| formula | case | functional | remark | result |
|---|---|---|---|---|
| bare Ru(0001) slab | reaction Ru(tmm)(CO)3 → C7H5O3Ru* + H* (by C-H scission; Ru(tmm)(CO)3 = tricarbonyl(trimethylenemethane)ruthenium) at a full inhibitor layer of (tert-butyl)(dimethylamino)dimethylsilane (bound by SiMe2(tBu)(NMe2) → SiC8H20N* + ½ H2; 1.9 per nm²), slab cell with a surface area of 1.57 nm² | rev-vdW-DF2//r2SCAN+rVV10 | not checked against measurements; an unconfirmed saddle; the inhibitors move aside, over an unknown barrier | transition-state level, with the zero of energy at the separated reactants 1.14 eV; reaction barrier from the adsorbed state 1.67 eV; change in transition-state energy on inhibition, inhibited minus uninhibited, most favourable site on each surface 4.17 eV |
| bare W(110) | reaction [C4H9S]* + ZrCl4 → Cl* + [C4H9S]ZrCl3 at a full inhibitor layer of butanethiol (bound by BuSH → C4H9S* + ½ H2; 6.1 per nm²), 1.48 nm² cell | optB88-vdW//r2SCAN+rVV10 | not checked against measurements; the top may be a constrained point on the way into the layer | transition-state level, with the zero of energy at the separated reactants 3.56 eV |
| amorphous HfO2 film surface with an areal OH density of 6.7/nm² | reaction O-[C3H9Si]* + HfI4 → O-HfI3* + [C3H9Si]I at a full inhibitor layer of (dimethylamino)trimethylsilane (bound by SiMe3(NMe2) + H* → SiC3H9* + C2H7N; 2.5 per nm²), slab cell with a surface area of 1.19 nm² | optB88-vdW//r2SCAN+rVV10 | not checked against measurements; one patch of a glass that a learned potential made | transition-state level, with the zero of energy at the separated reactants 0.99 eV; reaction barrier from the adsorbed state 1.91 eV; adsorbed-product state energy with respect to the isolated reactants -0.78 eV; ΔE_rxn (separated reactants → separated products) -1.07 eV |
| bare Cu(111) slab | reaction Ru(tmm)(CO)3 → Ru(CO)3* + tmm* (Ru(tmm)(CO)3 = tricarbonyl(trimethylenemethane)ruthenium) at a full inhibitor layer of 1,2,4-triazole (bound by triazole → C2H2N3* + ½ H2; 5.4 per nm²), slab cell with a surface area of 1.48 nm² | rev-vdW-DF2//r2SCAN+rVV10 | not checked against measurements; a lower path may exist; from a constrained structure, not a true saddle; the inhibitors move aside, over an unknown barrier | transition-state level, with the zero of energy at the separated reactants 1.90 eV; reaction barrier from the adsorbed state 2.31 eV; change in transition-state energy on inhibition, inhibited minus uninhibited, most favourable site on each surface 1.90 eV |
| methylated amorphous SiO2 (a model of SiOCH), with 2.8 Si-CH3 and 1.4 OH per nm² | reaction O-H* + Mn(EtCp)2 → O-Mn(EtCp)* + EtCpH (Mn(EtCp)2 = bis(ethylcyclopentadienyl)manganese), 1.45 nm² cell | ωB97M-V//r2SCAN+rVV10 | r2SCAN+rVV10 missed its lab check on barriers; one patch of a glass that a learned potential made; the gas's spin state is unsure; the slab may have a lower form | transition-state level, with the zero of energy at the separated reactants -0.57 eV |
| clean TiN(100) surface | reaction [C4H7O2]* + Ru(tmm)(CO)3 → [C4H7O2]Ru(tmm)(CO)2* + CO (Ru(tmm)(CO)3 = tricarbonyl(trimethylenemethane)ruthenium) at a full inhibitor layer of butanoic acid (bound by nPrCOOH → C4H7O2* + ½ H2; 5.6 per nm²), less one molecule per cell,, slab cell with a surface area of 1.78 nm² | optB88-vdW//r2SCAN+rVV10 | not checked against measurements; from a constrained structure, not a true saddle | transition-state level, with the zero of energy at the separated reactants 4.05 eV |